vdW-DF predicts that Nb3W3PtAl (space group R3) (remark: doubtful: it includes the strain energy of another functional's geometry) has an energy of mixing from W6PtAl and Nb6PtAl in the Pm-3 structure of 24.68 meV/atom.